Simulation summary

An In atom (with a share of the trapped electrons; neighbours O at 2.12, 2.16 and 2.23 Å; nearest metal In at 2.84 Å; 2.12 Å from the defect) at an O vacancy (charge 0; the missing O was bonded to 4 In; nearest metals In at 2.1 Å, In at 2.2 Å, In at 2.6 Å, In at 2.7 Å and Zn at 3.3 Å) in non-crystalline In-Zn oxide of metal composition In:Zn = 5:1 was studied in DFT (r2SCAN) (remark: a learned potential made the glass; the structure isn't a minimum in HSE06), where its defect-induced increase in the s-electron population of the atom's sphere equals 0.16.

Within DFT (r2SCAN), a Ga atom (with a share of the trapped electrons; neighbours O at 1.88, 1.89 and 1.92 Å; nearest metal Ga at 2.59 Å; 1.58 Å from the defect) at an O vacancy (charge 0; the missing O was bonded to 2 Ga and 2 Zn; nearest metals Ga at 1.4 Å, Ga at 1.6 Å, Zn at 2.1 Å, Zn at 2.6 Å and Ga at 3.4 Å) in non-crystalline Ga-Zn oxide of metal composition Ga:Zn = 2:1 (remark: a learned potential made the glass) is found to have a defect-induced increase in the s-electron population of the atom's sphere of 0.08.

Within DFT (r2SCAN), a Zn atom (with a share of the trapped electrons; neighbours O at 1.95, 1.98 and 1.98 Å; nearest metal Zn at 2.59 Å; 2.32 Å from the defect) at interstitial H (charge -1; as a hydroxyl; nearest metals Zn at 2.3 Å, Zn at 2.4 Å, Ga at 2.6 Å, Ga at 2.6 Å and Ga at 2.9 Å) in non-crystalline Ga-Zn oxide of metal composition Ga:Zn = 1:2 (remark: a learned potential made the glass; metals trap two of the electrons, and in HSE06 such forms are almost never as stable as charge +1) is found to have a defect-induced increase in the s-electron population of the atom's sphere of 0.07.

An In atom (with a share of the trapped electrons; neighbours O at 2.11, 2.19, 2.23 and 2.33 Å; nearest metal Ga at 2.85 Å; 2.25 Å from the defect) at an O vacancy (charge 0; the missing O was bonded to 2 In, 1 Ga and 1 Zn; nearest metals Ga at 1.5 Å, Zn at 2.2 Å, In at 2.3 Å, In at 2.8 Å and Ga at 3.3 Å) in a-InGaZnO4 obtained at a quenching rate of 270 K ps⁻¹ was studied in DFT (r2SCAN) (remark: a learned potential made the glass), where its defect-induced increase in the s-electron population of the atom's sphere equals 0.09.